First-principles data

Within r2SCAN meta-GGA, La2RhPtIn4 in Amm2 is found to have a mean Bader atomic volume of lanthanum of 23.1 Å^3, a mean Bader atomic volume of rhodium of 23.3 Å^3, a mean Bader atomic volume of platinum of 26.3 Å^3 and a mean Bader atomic volume of indium of 23.2 Å^3.
K2Cd(SeO4)2·2H2O in P-1, No. 2 was studied in r2SCAN meta-GGA, where its mean Bader atomic volume of potassium equals 19.6 Å^3, its mean Bader atomic volume of cadmium equals 14.6 Å^3, its mean Bader atomic volume of hydrogen equals 1.7 Å^3, its mean Bader atomic volume of selenium equals 8.5 Å^3 and its mean Bader atomic volume of oxygen equals 17.1 Å^3.